{"formula": "bare buckled-dimer Ge(100), p(2×2) cell, following iodine adsorption to 12.5 × 10¹⁴ cm⁻²", "case": "removal of one surface atom as GeI4(g), surface area of 1.28 nm² per cell", "xc": "HSE06//r2SCAN+rVV10", "remark": "not checked against measurements; a lower structure may exist; a rebuilt layer, which a real surface needn't reach; an upper bound", "energy required for removal at the least strongly held site found, any ligands being taken from the surface [eV]": 0.60}